DFT results

r2SCAN gives HfZrSi2C4 in P3m1 (+4.5% biaxial strain in the (0001) plane) a volume of 14.0 Å³/atom.
LDA gives RbNaIrF6 in P312 a formation energy of -2.38 eV/atom.
r2SCAN gives LiAg2MoO3F3 in R3 (on the lattice of Na2LiMoO3F3) a calculated smallest direct gap of 2.259 eV.
RPA@r2SCAN predicts that PtTi in R-3m (remark: doubtful: it includes the strain energy of another functional's geometry) has an energy relative to the P213 structure of 246.7 meV/atom.